First-principles data

La4AgZn2Al [R-3m], (10-10) surface, 6.1 Å film / r2SCAN meta-GGA / work function φ: 3.0 eV
SmCo2Ge2 [I4/mmm], (101) surface, 3.7 Å film / GGA-PBEsol / magnetic moment: 1.4 μB per atom
InAlGa2P3As [Pm] / MS2 / theoretical bandgap: 1.4 eV
(110) cubic FeRuScZr surface [F-43m], 8.9 Å film / HSE03 (remark: doubtful) / work function φ: 4.2 eV
YF3 [P-3c1], neutral Li interstitial, 24-atom cell / rSCAN / cell spin magnetic moment: 1 μB / largest local spin magnetic moment μ_spin: 0.254 μB
rhombohedral Al6Ge5 [R-3c], Ga_Ge (6-fold site), 1 in 30 / r2SCAN+SOC (remark: doubtful: it includes the strain energy of another functional's geometry) / substitution energy E_sub: 0.4 eV
trigonal GePdSc [P31m], As_Ge (next to 6 Pd and 3 Sc), 1 in 9 / OFR2 / density of states within about 0.4 eV of the Fermi energy: 0.539 states/eV per atom
Ni2CuSb [Fm-3m], (110) surface, 4.2 Å film / MS-B86bl (remark: doubtful: it includes the strain energy of another functional's geometry) / E_surf: 1.1 J/m2